Calculated properties

According to r2SCAN+rVV10, the etch step (*NH)(*O)2SiF + CH3F(g) → (*NH)(*O)SiF2 + *OCH3 (CH3F breaking the Si-O back bond; NH in place of one of the site's O neighbours) on α-cristobalite SiO2(101) with 4.9 single silanols per nm² (1.63 nm² cell) has a change in the cell's outward dipole (with the products adsorbed, from the surface before the step) of 0.11 e Å.

According to r2SCAN+rVV10, the etch step (*Si)SiH2Cl + HF(g) + H2O(g) → *SiH + H2O(g) + SiH2ClF(g) (HF breaking the last Si-Si back bond, with H2O as the proton's relay) on Si(111), with one H on each top Si atom (1.15 nm² cell) has a change in the cell's outward dipole (after the step, with any gaseous product gone, from the surface before the step) of 0.10 e Å.

At the r2SCAN+rVV10 level, the etch step (*Si)2Ge(OH)2 + H2O(g) + H2O(g) → (*Si)Ge(OH)3 + *SiH + H2O(g) (H2O breaking the Ge-Si back bond, with a second H2O as the proton's relay; once the site has reacted with 1 H2O) on Si0.5Ge0.5(100)-(2×1), with one H on each dimer atom (at the Ge that starts bonded to O at 1.79, O at 1.81, Si at 2.40 and Si at 2.41 Å, whose 2.40 Å bond breaks, 1.22 nm² cell) (remark: one random arrangement of the alloy) shows a change in the cell's outward dipole (at the transition state, from the surface before the step) of 0.15 e Å, a Hirshfeld charge of the reacting Si atom (at the transition state) of -0.08 e, a Hirshfeld charge of the reacting Ge atom (at the transition state) of 0.42 e and a change in the cell's outward dipole (after the step, with any gaseous product gone, from the surface before the step) of 0.09 e Å.

At the r2SCAN+rVV10 level, the etch step (*N)2(*NH)Si(OH) + HF(g) + H2O(g) → (*N)2SiF(OH)···*NH2 + H2O(g) (HF adding across the Si-N back bond (to *NH), with H2O as the proton's relay) on β-Si3N4(0001) with 6.0 NH2 and 6.0 NH per nm² (1.50 nm² cell) shows a change in the cell's outward dipole (after the step, with any gaseous product gone, from the surface before the step) of -0.13 e Å.

According to r2SCAN+rVV10, the etch step (*Ge)SiHF2 + HF(g) → *GeH + SiHF3(g) (HF breaking the last Si-Ge back bond) on H-Ge(111) surface with each top Ge atom singly terminated (simulation box with 1.25 nm² in-plane area) has a change in the cell's outward dipole (at the transition state, from the surface before the step) of -0.07 e Å, a Hirshfeld charge of the reacting Ge atom (at the transition state) of 0.01 e, a Hirshfeld charge of the reacting Si atom (at the transition state) of 0.45 e, a Hirshfeld charge of the reacting F atom (at the transition state) of -0.15 e, a Hirshfeld charge of the reacting H atom (at the transition state) of 0.04 e and a change in the cell's outward dipole (after the step, with any gaseous product gone, from the surface before the step) of 0.14 e Å.